compound, symmetry, functional, average of the 4 shortest interatomic distances from the O site [Å]
Cu2MgOSe3Sn, Cm, r2SCAN, 2.056